Computed values

transition state of the gas-phase silylation Ni(tmeda)Cl2 + SiH4 → Ni(tmeda)(SiH3)Cl + HCl, singlet path; tmeda: tetramethylethylenediamine / ωB97X-D3(BJ) / magnitude of the imaginary vibrational frequency 565 1/cm / additional inter-reactant Ni–H bond distance 1.54 Å / Mayer bond order (MBO) of the additional Ni–H bond linking the reactants 0.36 / additional inter-reactant Cl–Si bond distance 2.74 Å / Mayer bond order (MBO) of the additional Cl–Si bond linking the reactants 0.20 / sum of Hirshfeld charges on the atoms of the first reactant 0.01 e
Al(iPr-amd)(C₂H₅)₂* → Al(C₂H₅)₂* + iPr-amd* on Ni₂Al₃(10-11) (Al-terminated), iPr-amd: N,N'-diisopropylacetamidinate / harmonic transition-state theory on optB88-vdW//rev-vdW-DF2 (remark: the same calculation in rev-vdW-DF2 missed its lab check on barriers; no saddle was found on the path) / log10(k_f/s⁻¹) at 200 °C 6.3 / log10(k_f/s⁻¹) at 300 °C 8.0 / log10(k_f/s⁻¹) at 400 °C 9.1 / log10 of the site-normalized backward rate constant in s⁻¹ at unit coverages, 300 °C 2.5 / base-10 logarithm of the reactive sticking coefficient at 300 °C 0.0
Ge dangling bond back-bonded to three Ge atoms near the HfO₂/Ge(001) interface, 0.7 Å into the Ge from interface 2, the lower (001) face of Ge against HfO2, total charge 0, reaction: Ge-H + HF → Ge-F + H2 / HISS (remark: one path at one site in one model; an end point may not be fully relaxed; the path dips below its start; not checked against measurements) / ΔE_IS relative to a lone neutral passivated DB and HF gas -0.62 eV
Cu substituting for Si at the (103)[010] symmetric tilt grain boundary in C11b WSi2, one solute atom per 1.00 nm² / r²SCAN (remark: not checked against measurements) / ΔW_sep per solute atom (Rice-Wang), solute at the most stable site of either fracture surface, negative for embrittlement 0.94 eV / ΔW_sep per unit area with the solute on its preferred fracture surface, at the most stable site 0.15 J/m² / fracture-surface segregation energy, lowest over the sites of both surfaces, relative to substitutional solute in bulk WSi₂ (negative = attractive) 0.05 eV
aqueous-phase reaction In(NH₂)₂(NH₃)-NHIn(NH₂)₂(NH₃) + H₂O₂ breaking the In-N bond but not the O-O bond of H₂O₂ (cluster model of InN), 3 further explicit waters, etchant at 1 mol/L, a path on which the metal first binds the new group / r2SCAN-D4/SMD//B3LYP-D4 (remark: this method missed its lab check; the metal has fewer neighbors than in many solids, so may react far more easily than its film; the metal may hold too few waters; ωB97M-V's barriers on metals are below measured ones; forms with a further bridge, which can be much lower, were left out) / Δ‡G at 25 °C (greatest increase from the reactants or any preceding local minimum) 45.8 kJ mol⁻¹ / log10(k_Eyring/s⁻¹) per bond at 25 °C with 1 mol/L etchant 4.8
gaseous TaCl4(Me-amd)⁺, doublet, cation of: tetrachloro(N,N'-dimethylacetamidinato)tantalum / ωB97X-D3(BJ) / smallest tantalum–chlorine internuclear separation (central atom to ligand) 2.247 Å / largest Ta–Cl separation between centre and ligand 2.304 Å / smallest tantalum–nitrogen internuclear separation (central atom to ligand) 2.266 Å / largest Ta–N separation between centre and ligand 2.271 Å / smallest ∠(Cl–Ta–Cl) 95 ° / widest Cl–Ta–Cl angle 161 °
the reaction CHCHCCHO* → CHCHCCO* + H* on Ir(100) / rev-vdW-DF2 (remark: this method missed its lab check) / energy barrier for the surface reaction from the adsorbed initial state 0.73 eV
O diffusion along the coincidence-site-lattice interface between Rh(111) and N-terminated WC-structured TaN(0001), matched at 16:13 surface cells, rotated by 13.9°, TaN strained by 1.5% and 1.5% / r²SCAN (remark: this method missed its lab check; an idealized interface) / energy of the segregated solute minus that at its most stable site in bulk Rh -1.37 eV
clean (110) surface of GaAs, Cl atom (bonded to Ga of the surface) of reacted Si2Cl6 (split into Cl5Si2 (on As) and Cl (on Ga)), coverage 0.74 per nm² / r2SCAN+rVV10 (remark: other products may be lower) / Cl–Ga(surf) bond length 2.20 Å / height above the topmost non-hydrogen atom of the adsorbate-free surface 1.6 Å
HOCl + SiH(OH)(GeH₃)₂ → HCl + SiH(OH)(GeH₃)(OGeH₃) (in water), undissociated molecules at 1 mol/L in pure water, no explicit solvent / ωB97M-V/SMD//B3LYP-D4 (remark: checked against only a few measurements) / Gibbs free energy of reaction at 25 °C -370.8 kJ mol⁻¹ / reaction electronic energy -375.0 kJ mol⁻¹
hafnon (hafnium(IV) silicate), Si-site P adjacent to Hf-site Y (P_Si–Y_Hf), charge -2 / r²SCAN (remark: such values missed their lab check) / O 1s E_B(defective) − E_B(pristine) in the initial-state picture for an atom 4.5 Å from the defect centre -0.75 eV / O 1s E_B(defective) − E_B(pristine) in the initial-state picture for an atom 4.6 Å from the defect centre -0.95 eV
amorphous In-Ga-Zn oxide (In:Ga:Zn = 2:1:2), O atom (neighbours Ga at 1.91 Å (which has 3 O), Ga at 1.98 Å (5 O), Zn at 2.03 Å (4 O), In at 2.29 Å (6 O); 2.97 Å from the defect) at an O vacancy (charge 0; the missing O was bonded to 1 In, 1 Ga and 1 Zn; nearest metals Ga at 1.6 Å, In at 1.6 Å, Zn at 2.0 Å, In at 3.3 Å and Zn at 3.4 Å) / LAK ΔSCF on r2SCAN geometries (remark: not checked against measurements; a learned potential made the glass) / O 1s core-level binding energy shift relative to the O average in the defect-free film 0.40 eV
(2×1)-reconstructed Ge(100) surface with each dimer atom capped by one Cl, C atom (in C8H24HfN4; bonded to 3 H and N; C-N 1.48 Å; one of 2 alike) of reacted Hf(NMe2)4 (turned into C8H24ClHfN4 (with Cl from the slab, on Ge)), coverage 0.78 per nm² / HSE06 ΔSCF on r2SCAN+rVV10 geometries (remark: its lab check passed, but had no case like this; other products may be lower) / E_B(C 1s) (adsorbate-free surface E_vac = 0, calibrated to one experimental line) 290.66 eV
Ta4N5 in I4/m, dissolved Au, rich limits set by the pure elements or spontaneous vacancies, ignoring other compounds / r²SCAN (remark: not checked against measurements; a lower, disordered structure isn't counted; this route is in doubt) / activation energy for interstitial diffusion at equilibrium under Ta-rich conditions, referenced to the most stable site 7.17 eV / activation energy for interstitial diffusion at equilibrium under N-rich conditions, referenced to the most stable site 6.04 eV
zinc blende Al0.75Sc0.25N with Ca on 2.08% of the cation sites and O on 2.08% of the anion sites, stress-free, one quasi-random Al35Sc12CaN47O cell / r²SCAN (remark: the same calculation in HSE06 missed its lab check) / calculated VBM–CBM gap (counting any defect levels) 2.96 eV
Hf(NMe2)4 adsorbed on β-Si3N4(0001) with 6.0 Si-H and 6.0 NH per nm², coverage 0.67 per nm², intact / r2SCAN+rVV10 (remark: not checked against measurements) / adsorption energy, defined as E(adsorbate/surface) − E(surface) − E(free adsorbate) -0.84 eV
Si dangling bond (backed by two Si and one O) with added H near the interface of Al-doped HfO2/SiO2 on Si(001), 0.6 Å into the Si from interface 1, the upper (001) face of Si against SiO2 / HSE (remark: one site in one model; a lower structure may be missing; this method missed its lab check) / ΔE_pass (molecular H₂ reference, E_F at Si midgap, negative if exothermic) -1.38 eV
Si2N2O in Cmc21, C on N's site, net spin 0 μB at charge +1 and 1 μB at charge 0 / r²SCAN (remark: a lower electronic state was found; one charge would lose its carrier to a band; such barriers missed their lab check, and real ones can be far lower) / classical h⁺ capture barrier (CCD curve crossing, q_initial = 0) 0.37 eV / Marcus barrier for valence-band hole capture by the 0 charge state 0.36 eV
Si(111), with one H on each top Si atom, etch step H(g) → H (on the site's neighbour Si), with none of the surface's bonds parted (the first reaction of H• near the Ge-Si back bond of (*Si)GeH2(OH)), 1.15 nm² cell / r2SCAN+rVV10 (remark: its k-points omit Γ, so the gap may be too wide) / slab HOMO energy vs. vacuum before the reaction step -5.33 eV / E_LUMO (slab, before reaction, vs. vacuum) -3.90 eV
monoclinic hafnium(IV) oxide, Hf-site Ag (Ag_Hf), charge 0, spin 1/2, about C1 symmetry, nucleus: Hf with 7 O at 2.04 to 2.25 Å, 3.48 Å from the atom with the most spin / PBEsol on HSE06 geometries / atomic spin population (Voronoi partitioning) -0.001 electrons
HfZrO4 in Pc, F on O's site next to La on Zr's site, polar orthorhombic phase, Hf and Zr in alternate (001) planes, charge -1, spin 1/2, on the O site with 1 Hf and 2 Zr at a mean 2.11 Å, about C1 symmetry, nucleus: O with 2 Zr at 2.01 to 2.21 Å and 1 Hf at 2.08 Å, 2.21 Å from the atom with the most spin / PBEsol on HSE06 geometries (remark: this charge is never the stable one) / ¹⁷O hyperfine coupling (A_xx + A_yy + A_zz)/3 -3.35 MHz / ¹⁷O anisotropic HFCC A_aniso (A∥ = A_iso + 2A_aniso) -2.76 MHz / oxygen-17 quadrupole coupling constant (QCC) 1.55 MHz / atomic spin population (Voronoi partitioning) 0.048 electrons
hydroxylated anatase TiO2(001), with 4.7 terminal OH per nm², surface O atom (bonded to Ti, and to Zr of the adsorbate; level with the adsorbate-free surface's top heavy atom) beside reacted Zr(NMe2)4 (turned into C8H26N4Zr (with H2 from the slab, on O)), coverage 0.78 per nm² / PBEsol ΔSCF on r2SCAN+rVV10 geometries (remark: its lab check passed, but had no case like this; the real surface's full reconstruction is left out; other products may be lower) / E_B(O 1s) (adsorbate-free surface E_vac = 0, calibrated to one experimental line) 535.43 eV / ΔBE(O 1s) vs. the substrate peak -0.26 eV
reaction Si₂H₆* → SiH₃SiH₂* + H* on Si-terminated NiSi₂(111) precovered with 1.7 PF₃ per nm², 1.15 nm² cell / r2SCAN+rVV10//rev-vdW-DF2 (remark: the same calculation in rev-vdW-DF2 missed its lab check on clean surfaces' barriers) / energy barrier for the surface reaction from the adsorbed initial state 0.56 eV / transition-state level on the energy profile, with the gas-phase reactant as zero 0.17 eV / change in transition-state energy from the clean surface, with both energies relative to the gas -0.05 eV
zinc-blende gallium monophosphide, Ga-site Cd adjacent to a vacancy on the P sublattice (Cd_Ga–V_P), in its lowest form at each charge / DD-r2SCAN (remark: the spin is unsure; not checked against measurements) / relaxation volume for q = -2, E_F at the VBM -13.4 Å³ / relaxation volume (charge state -2, electron reservoir at the CBM) -7.7 Å³ / biaxial strain coefficient of the defect formation energy ((001) plane, tensile positive), lowest value over all orientations, charge state -2, Fermi energy at the valence-band edge 9 meV/% / maximum dE_f/dε over defect orientations for biaxial tensile strain in the (001) plane, q = -2, E_F at the VBM 241 meV/% / dE_f/dε for uniaxial stress ∥ [110] (ε > 0 in tension, q = -2, E_F = E_VBM, min. over orientations) -27 meV/% / formation energy change per unit tensile strain under [110] uniaxial stress, highest value over orientations, q = -2, E_F at the valence band maximum 135 meV/%